Calculated properties

According to r2SCAN meta-GGA, an eta-Mn₃N₂(112) slab (outermost layer MnN, subsurface Mn) has a vertical relaxation of surface nitrogen (negative towards the centre of the slab) of -0.07 Å and a vertical relaxation of surface manganese (negative towards the centre of the slab) of -0.04 Å.
According to r2SCAN meta-GGA, a MgS₂O₇(011̄) slab [P1̄, no. 2] (outermost layer O, subsurface S and O) has a vertical relaxation of surface oxygen (negative towards the centre of the slab) of 0.03 Å.
At the r2SCAN meta-GGA level, a MnPt₃O₆(100) slab [Cmmm, no. 65] (outermost layer a half-occupied layer of O, subsurface a half-occupied layer of Pt, a half-occupied layer of O and MnPtO₂) shows a vertical relaxation of surface oxygen (negative towards the centre of the slab) of -0.24 Å.
At the r²SCAN+rVV10 level, a Sr₈N₄S(100) slab [F4̄3m, no. 216] (outermost layer 2 Sr, subsurface 2 N) shows a vertical relaxation of surface strontium (negative towards the centre of the slab) of 0.01 Å.
According to r2SCAN meta-GGA, a ZrV₂Ga₄(100) slab [I4/mmm, no. 139] (outermost layer 2 Ga, subsurface ZrV₂) has a vertical relaxation of surface gallium (negative towards the centre of the slab) of -0.03 Å.
At the r²SCAN+rVV10 level, a Bi₂AlSe₂BrCl₄(010) slab [P1̄, no. 2] (outermost layer a half-occupied layer of Br, subsurface Cl) shows a vertical relaxation of surface bromine (negative towards the centre of the slab) of 0.07 Å.
According to r2SCAN meta-GGA, a T2-phase Ta₅GeB₂(001) slab (outermost layer a half-occupied layer of Ge, subsurface 2 Ta) has a vertical relaxation of surface germanium (negative towards the centre of the slab) of -0.06 Å.
According to r²SCAN+rVV10, a (110) slab of michenerite (BiPdTe) (outermost layer Bi, subsurface BiPd₂Te) has a vertical relaxation of surface bismuth (negative towards the centre of the slab) of -0.22 Å.